Computed values

According to hybrid DFT (HSE06), LaRuIrAsP (space group C222) has a density of states N(E) averaged over approximately EF ± 0.2 eV of 0.296 states/eV per atom.

At the DFT (r2SCAN) level, Co3 Ni3 Pt2 (space group R-3m) shows a density of states N(E) averaged over approximately EF ± 0.2 eV of 0.857 states/eV per atom, a spin polarization P close to the Fermi level of -68.00 % and a maximum atom-resolved spin moment of 2.177 μ_B.

According to hybrid DFT (HSE06), Ba2CoAgN (space group P4/mmm) has a density of states N(E) averaged over approximately EF ± 0.2 eV of 0.418 states/eV per atom, an isotropic shear modulus μ (Hill approximation) of 29.77 GPa, a Hill Young's modulus EH of 76.44 GPa, a C11 of 99.94 GPa, a C12 of 23.30 GPa and a C13 of 21.38 GPa.

According to vdW-DF3-opt2, Ti2CrAg (space group P4/mmm) has a density of states N(E) averaged over approximately EF ± 0.2 eV of 0.928 states/eV per atom and an average electron speed at the Fermi level of 2.987 10⁵ m/s.

At the DFT-LDA level, Mo1 Nb2 Ti1 (space group P4/mmm) shows a density of states N(E) averaged over approximately EF ± 0.2 eV of 1.321 states/eV per atom and an average electron speed at the Fermi level of 4.091 10⁵ m/s.

At the hybrid DFT (HSE06) level, La3 Lu1 S1 Se1 Te2 (space group Pm) shows a density of states N(E) averaged over approximately EF ± 0.2 eV of 0.276 states/eV per atom.

According to DFT-LDA, In2 Pb5 (space group R-3m) has a density of states N(E) averaged over approximately EF ± 0.2 eV of 0.506 states/eV per atom.

At the SG4 level, C2 Ga1 Pb1 Zr4 (space group P-6m2) shows a density of states N(E) averaged over approximately EF ± 0.2 eV of 0.288 states/eV per atom.

At the N12 level, Ag3 Cd1 La1 Si2 (space group Amm2) (remark: doubtful: the k-mesh, or the interpolation on it, may be too coarse) shows a density of states N(E) averaged over approximately EF ± 0.2 eV of 0.337 states/eV per atom.

According to DFT (PBEsol), Ba1 Cu3 O4 (space group Cmmm) (+2.25% [001] uniaxial strain, lateral dimensions fixed) has a density of states N(E) averaged over approximately EF ± 0.2 eV of 0.338 states/eV per atom, a spin polarization P close to the Fermi level of 1.61 % and a uniaxial stress (+ tensile, − compressive) of 1.431 GPa.

At the DFT (PBEsol) level, O2 Sb1 (space group I41/amd) shows a density of states N(E) averaged over approximately EF ± 0.2 eV of 0.237 states/eV per atom.

At the DFT (PBEsol) level, Co1 Cu4 Ni5 (space group P4/mmm) (uniaxial strain ∥ [100]: -0.8%) (remark: doubtful: the average over energy may be far from the value at the Fermi level itself, and can even change the other way) shows a density of states N(E) averaged over approximately EF ± 0.2 eV of 1.082 states/eV per atom.

At the DFT-LDA level, Ga1 In4 P1 Sb4 (space group R3m) shows a density of states N(E) averaged over approximately EF ± 0.2 eV of 0.092 states/eV per atom.

At the r2SCAN+rVV10 level, O1 Sc2 Zn1 (space group R-3m) shows a density of states N(E) averaged over approximately EF ± 0.2 eV of 0.536 states/eV per atom and an average electron speed at the Fermi level of 3.914 10⁵ m/s.

According to DFT-LDA, Bi1 Ga2 Mg5 (space group I4/mmm) (+1.6% isotropic strain within the (001) plane) has a density of states N(E) averaged over approximately EF ± 0.2 eV of 0.409 states/eV per atom.

At the rMS-RPBEl level, Ni2 Se3 (space group R-3) shows a density of states N(E) averaged over approximately EF ± 0.2 eV of 0.580 states/eV per atom.

According to HSE03, Co6 Fe1 Pd1 (space group Cmmm) has a density of states N(E) averaged over approximately EF ± 0.2 eV of 0.351 states/eV per atom, a spin polarization P close to the Fermi level of -35.55 % and a maximum atom-resolved spin moment of 3.368 μ_B.

At the BEEF-vdW level, Cd1 Cu1 La3 Si2 Zn2 (space group Amm2) (cell parameters taken from Sc3CuZn2CdSi2) shows a density of states N(E) averaged over approximately EF ± 0.2 eV of 0.545 states/eV per atom.

At the v2-sregTM level, Ni2 Rh1 Ru7 (space group P3m1) shows a density of states N(E) averaged over approximately EF ± 0.2 eV of 0.973 states/eV per atom.

At the DFT-LDA level, S1 Sb1 Sc1 (space group P4/nmm) (cell parameters taken from ScAsS) (remark: doubtful: the k-mesh, or the interpolation on it, may be too coarse) shows a density of states N(E) averaged over approximately EF ± 0.2 eV of 0.096 states/eV per atom.

At the DFT (PBEsol) level, ordered Hf0.75Zr0.25Fe (space group P4/mmm) ([110]–[001] shear strain: +2.25%) shows a density of states N(E) averaged over approximately EF ± 0.2 eV of 0.460 states/eV per atom, an energy relative to the unstrained structure of 1.414 meV per atom and a shearing stress of 1.373 GPa.

According to LAK, Au1 Cu2 Li1 (space group I-4m2) ((110) plane strained biaxially by +2.4%, remaining dimensions unchanged) has a density of states N(E) averaged over approximately EF ± 0.2 eV of 0.258 states/eV per atom and an average electron speed at the Fermi level of 10.23 10⁵ m/s.

According to DFT (PBEsol), Ag1 Al1 Cu1 Pt1 (space group Pmmm) (-0.8% isotropic strain within the (001) plane) has a density of states N(E) averaged over approximately EF ± 0.2 eV of 0.366 states/eV per atom, an average electron speed at the Fermi level of 7.196 10⁵ m/s, an energy relative to the unstrained structure of 1.393 meV per atom and a mean in-plane stress (negative in compression) of -1.992 GPa.

According to DFT (PBEsol), Fe2 Ir5 (space group Immm) (remark: not the ground state) has a density of states N(E) averaged over approximately EF ± 0.2 eV of 1.040 states/eV per atom, a spin polarization P close to the Fermi level of -7.55 % and a maximum atom-resolved spin moment of 2.133 μ_B.